Simulation summary

Calculations on a Si vacancy with added 2 H near the interface of nitrided SiO2 on 4H-SiC(11-20) (2.2 Å on the 4H-SiC side of interface 1) with r²SCAN (remark: one site in one model; shallow levels aren't counted; the defect moves or rebonds away from this site; includes a wider rearrangement of the stack; a broken-symmetry spin state) yield an equilibrium defect charge at EF − EV = 0, referenced to the 4H-SiC valence band of 2 e and a stable charge state at the CBM of 4H-SiC of -2 e.